DFT results

compound; system; functional; remark; result
Q³ α-cristobalite SiO2(101) surface (4.9 SiOH nm⁻²); "band of the bend of OH bonded to Hf and Si (mixed with the wag of NH2 bonded to Hf and N; 2 modes per cell) at the reacting site after the step O-HfCl3* + N2H4 → O-HfCl2(NHNH2)* + HCl (earlier: HfCl4 binds at O-H and loses Cl as HCl), A_cell = 1.6 nm²"; PBEsol; "not checked against measurements; the product may have lower forms; rough, from few k-points"; integrated IR absorption intensity per cell, summed over both in-plane polarisations 170 km/mol
clean Si(001)-2×1; band of the symmetric Si-H stretch of SiH2 bonded to two Si (one mode per cell) at the reacting site after the step SiH2(g) → SiH2* (at the two atoms of one dimer (bare Si and bare Si)), 2.4 nm² cell; rev-vdW-DF2; "not checked against measurements; the product may have lower forms"; absolute IR intensity A per cell (E-field perpendicular to the surface) 34 km/mol